DFT results

monoclinic BaF7GaMn in C2/c; r²SCAN+U; m*_h,b: 26 m0
monoclinic NbS4 in C2/c; r²SCAN+rVV10; effective hole mass along a direction tilted 15° from the normal to the b–c plane: 0.36 m0; effective hole mass along a direction tilted 15° from the c axis: 3.0 m0; m*_h,b: 9.0 m0
tetragonal Cl8CrLi6 in I4/mmm; r²SCAN+U; in-plane (ab) hole effective mass: 6.3 m0; hole eff. mass (c direction): 2.5 m0
K3Sm2YSe6 in C2/m; r²SCAN+rVV10; m*_h,b: 0.52 m0; a-axis hole effective mass: 0.52 m0; hole effective mass perpendicular to the ab plane: 2.8 m0
rhombohedral Al7Se10 in R32; r²SCAN+rVV10; in-plane (ab) hole effective mass: 23 m0; hole eff. mass (c direction): 2.0 m0
monoclinic Ag2S4SbY in P2/m; r²SCAN; effective hole mass along a direction tilted 18° from the c axis: 0.11 m0; effective hole mass along a direction tilted 18° from the normal to the b–c plane: 0.63 m0; m*_h,b: 0.87 m0
K2Pb3Br8 in C2/m; r²SCAN+rVV10; effective mass of holes at 6° to the a-axis: 2.2 m0; m*_h,b: 2.5 m0; effective mass of holes at 6° to the ab-plane normal: 4.2 m0
K2NaAlP2 in Ibam; r²SCAN+rVV10; hole eff. mass (c direction): 0.95 m0; a-axis hole effective mass: 2.4 m0
hexagonal ErH2I4Tm in P-6m2; r²SCAN+rVV10; in-plane (ab) hole effective mass: 1.3 m0; hole eff. mass (c direction): 0.72 m0
monoclinic AgAlCdTe3 in Cm; r²SCAN+rVV10; m*_h,b: 0.21 m0; hole eff. mass (c direction): 1.2 m0; m_h* (⊥ bc plane): 18 m0
monoclinic C10H11NO2 in P21; r²SCAN+rVV10; m*_h,b: 21 m0
orthorhombic Cd2OS in Cmc21; r²SCAN; a-axis hole effective mass: 0.29 m0; m*_h,b: 3.2 m0; hole eff. mass (c direction): 11 m0
tetragonal NbO4Rh in I41md; r²SCAN; in-plane (ab) hole effective mass: 1.6 m0; hole eff. mass (c direction): 1.4 m0
orthorhombic CaCuLaSeTe2 in Cmcm; r²SCAN+rVV10; hole eff. mass (c direction): 0.53 m0; a-axis hole effective mass: 0.94 m0; m*_h,b: 1.3 m0
monoclinic Ag2BaF6Zn in P21/c; r²SCAN; m*_h,b: 4.5 m0; effective mass of holes at 19° to the a-axis: 7.0 m0; effective mass of holes at 19° to the ab-plane normal: 42 m0
RbGaO2 in I-42d; r²SCAN; in-plane (ab) hole effective mass: 5.1 m0; hole eff. mass (c direction): 4.7 m0
trigonal Br6CdKLa in P-31c; r²SCAN+rVV10; in-plane (ab) hole effective mass: 9.1 m0; hole eff. mass (c direction): 6.0 m0
tetragonal PuRa2S6 in P42/nmc; r²SCAN+rVV10; in-plane (ab) hole effective mass: 1.6 m0
triclinic C13H11CuN3O6 in P-1; r²SCAN+rVV10; effective hole mass 19° away from the [10−1] direction: 21 m0; effective mass of holes at 16° to the b-axis: 33 m0
monoclinic C6H7ClN2O3 in P21/c; r²SCAN+rVV10; m*_h,b: 12 m0; hole eff. mass (c direction): 38 m0
orthorhombic Ba2CdS3 in Pnma; r²SCAN+rVV10; hole eff. mass (c direction): 0.89 m0; a-axis hole effective mass: 1.4 m0; m*_h,b: 3.6 m0
monoclinic GeInS3 in C2/m; r²SCAN+rVV10; m*_h,b: 0.70 m0; effective hole mass along a direction tilted 11° from the normal to the b–c plane: 1.4 m0; effective hole mass along a direction tilted 11° from the c axis: 3.8 m0
MgCo4O8 in C2; r²SCAN+U; effective mass of holes at 11° to the ab-plane normal: 2.8 m0; m*_h,b: 4.0 m0; effective mass of holes at 11° to the a-axis: 8.3 m0
TlDy2CuS4 in Cmcm; r²SCAN; a-axis hole effective mass: 0.66 m0; m*_h,b: 0.80 m0; hole eff. mass (c direction): 2.8 m0